Computed values

Sr2ZrO4 (Pbam) was studied in r2SCAN+rVV10, where its formation enthalpy equals -3.45 eV per atom.